Simulation summary

According to DFT (LDA), TaMoCoRh (Pmmm) has a density of states within about 0.4 eV of the Fermi level of 0.915 states/eV per atom.